Simulation summary

[r2SCAN+rVV10] Li2CeNdSe4 (P2/m) (remark: 4f levels left out): E_hull = 13 meV atom⁻¹, crystal density = 5.15 g/cm³, total magnetization excluding the 4f moments of neodymium = 0.00 μB per formula unit
[r2SCAN+U] YAgNiF6 (P-31c): mean net atomic charge of Ag from Bader analysis = 0.82 e, mean net atomic charge of Y from Bader analysis = 2.39 e, mean net atomic charge of Ni from Bader analysis = 1.48 e, mean net atomic charge of F from Bader analysis = -0.78 e
[r2SCAN] La3Ag3Ga2 (Cmcm): mean net atomic charge of La from Bader analysis = 1.39 e, mean net atomic charge of Ag from Bader analysis = -0.97 e, mean net atomic charge of Ga from Bader analysis = -0.62 e
[r2SCAN+U] MoSr3LiO6 (C2/c, No. 15): volume per atom = 13.8 Å3/atom
[r2SCAN+rVV10] PbCs2I2Br2 (I4/mmm, No. 139): valence-band separation Ev1 − Ev2 = 0.75 eV
[r2SCAN] SnRh2Ca2 (Immm, No. 71): CIE 1976 lightness = 76, a* coordinate in CIELAB color space = -3, colour coordinate b* = 1, C*ab = 3
[r2SCAN] Al4Ga3CuBa2 (P-4m2, No. 115): size of the Cu NMR quadrupolar coupling CQ = 12.1 MHz, highest NQR transition frequency for Cu = 6.05 MHz
[r2SCAN] IrEuLiH6 (F-43m, No. 216): site-projected magnetic moment of Eu = 6.71 μB
[r2SCAN] AlCu4Sr2Si (P-3m1, No. 164): ρλ along the worst axis = 50.4 ×10⁻¹⁶ Ω m²
[r2SCAN] ScZrTaO6 (P42nm): calculated band gap Eg = 3.83 eV
[r2SCAN] lithium lanthanum orthosilicate (P21/c, No. 14): valence-band separation Ev1 − Ev2 = 0.09 eV
[r2SCAN+rVV10] AgCs5O2Se (P4/mmm, No. 123): volume per atom = 36.6 Å3/atom
[r2SCAN+rVV10] ZrNaCs2Cl6 (Fm-3m, No. 225): net magnetization = 0.10 μ_B/atom
[r2SCAN] CdSr3O4 (Cmmm, No. 65): electron effective mass = 0.34 m_0
[r2SCAN] In3IrMg4 (P4/mmm, No. 123): unscreened Drude plasma energy = 7.18 eV, minimum unscreened plasma energy over polarizations = 6.66 eV, lowest-energy plasmon = 12.12 eV, localized surface plasmon resonance quality factor −ε1/ε2 at 633 nm = 1.3, total solar absorptance of an opaque surface = 20 %, visible transmittance T_vis at a film thickness of 10 nm = 21 %
[r2SCAN+rVV10 shifted to the HSE06 gap] PbN2Br2 (C2/m, No. 12): direct absorption onset at α = 1 μm⁻¹ = 4.03 eV, calculated absorption threshold measured from the band-gap energy = 0.38 eV, direct absorption onset at α = 10 μm⁻¹ = 4.63 eV, direct optical absorption coefficient α at λ = 589 nm = 0.00 per μm, ideal solar conversion efficiency of a 0.5 micron thick PV cell without phonon-assisted absorption = 0.0 %
[HSE06] CrMgLu2O6 (P-1, No. 2): max. abs. magnetic moment per Cr atom (within atomic spheres) = 1.68 μB
[r2SCAN] VPdS2 (R3m, No. 160): mean Bader atomic volume of palladium = 17.7 Å³, mean Bader atomic volume of vanadium = 9.2 Å³, mean Bader atomic volume of sulfur = 17.9 Å³
[r2SCAN] Ga6PdRh5 (Immm, No. 71): mean net atomic charge of Rh from Bader analysis = -0.67 e, mean net atomic charge of Pd from Bader analysis = -0.54 e, mean net atomic charge of Ga from Bader analysis = 0.64 e
[r2SCAN] Sc2NiRu (P4/mmm) (remark: metallic, and in good metals electrons carry most of the heat): κel at 300 K from the Wiedemann–Franz relation = 110 W/(m K), Pugh's ratio B/G = 2.10, longitudinal sound velocity = 5.86 km/s, transverse sound velocity = 3.16 km/s, average sound velocity = 3.53 km/s, characteristic Debye temperature Θ = 418 K, κph,min = 1.1 W/(m K)
[r2SCAN] Ga2MnSe3S (P1, No. 1): zz component of the Mn electric-field-gradient tensor in its principal axis system = 1.72 ×10²¹ V/m², ηQ(Mn) = 0.95, size of the Mn NMR quadrupolar coupling CQ = 13.7 MHz, highest NQR transition frequency for Mn = 3.66 MHz, zz component of the S electric-field-gradient tensor in its principal axis system = -10.0 ×10²¹ V/m², ηQ(S) = 0.73
[r2SCAN] ZnK3F6 (P-1, No. 2): site-projected magnetic moment of Zn = 0.31 μB
[r2SCAN] CaAgSe2O6 (C2/c, No. 15): mh* along b = 33 m_0
[r2SCAN] Y4GeCBi (Cmcm, No. 63): reflectivity for light of wavelength 450 nm = 39 %, reflectivity for light of wavelength 550 nm = 41 %, reflectivity for light of wavelength 633 nm = 39 %, reflectivity for light of wavelength 650 nm = 38 %